DFT results

At the PBEsol on r2SCAN geometries level, interstitial O (2.4 Å into the electrode from the electrode's outer plane; nearest its centre are O at 0.0 Å, Ti at 2.1 Å and Ti at 2.2 Å) in a stack of metal-insulator-metal stack of monoclinic (010) HfO2 with (001) TiN electrodes and an additional oxygen dose of 7.5 × 10¹⁴ atoms/cm² (remark: atoms' shifts narrowly missed their lab check; one small model of the interface; includes a wider rearrangement of the stack) shows an initial-state N 1s binding-energy shift caused by the defect (mean over 4 atoms 2.9 Å from the defect's centre, the higher in value of 2 sorts there) of -0.04 eV and an initial-state N 1s binding-energy shift caused by the defect (mean over 4 atoms 3.0 Å from the defect's centre) of -0.01 eV.